Computed values

With DFT (r2SCAN), we obtain for NbAl3 (I4/mmm) (D022 structure, under a constant hydrostatic pressure of 8 GPa, in tension along [001], other stresses relaxed, stress and strain counted from the hydrostatic state) (remark: past the first instability in r2SCAN) a d<sub>min</sub>(Nb–Al) at peak stress (neighbor pairs of the unstrained lattice) of 2.6 angstrom, a length of the longest original Nb–Al bond at the stress maximum of 3.25 angstrom, a min. Al-Al distance at max. stress (neighbors defined at zero strain) of 2.6 angstrom and a longest Al–Al bond length at peak stress (bonds as defined in the unstrained crystal) of 3.25 angstrom.